Computed values

At the DFT (r2SCAN) level, the (100) surface of Ni2AgSn (space group Ama2) (6.6 Å film) shows a calculated band gap of 0.00 eV.
At the DFT (r2SCAN) level, Sn on the Hg site in Ag₃Hg (space group Pm3̄m) (1/8 substitution) shows a lattice constant a of 4.193 Å, a mean distance from the doped site to its 12 nearest neighbours of 2.968 Å and a change in volume per atom of 0.559 %.